* hafnium zirconium oxide HfZrO4 (space group Pc), pair made of a Sr dopant on a Hf site and a Mg dopant on a Hf site, polar orthorhombic phase, Hf and Zr in alternate (001) planes, charge 0, atom: Sr with 8 O at 2.37 to 3.01 Å, part of the defect: r2SCAN ground-state q_Bader(Sr) 1.62 e
* rhombohedral LaAlO3 (space group R-3c), Si on Al's site next to Sr on La's site, charge 0, atom: Sr with 12 O at 2.58 to 2.86 Å and 2 Al at 3.26 Å, part of the defect: r2SCAN ground-state q_Bader(Sr) 1.61 e